Computed values

| formula | symmetry | case | method | result |
|---|---|---|---|---|
| Mg₂SnZrS₂O₄ | I4/m, tetragonal | - | DFT (LDA) | directionally averaged hole effective mass (harmonic mean) 1.181 m_0 |
| Tl₂Y₂S₃O | Pm, monoclinic | under biaxial strain of +1% in the (001) plane | DFT-PBEsol | volume 23.9 Å^3/atom |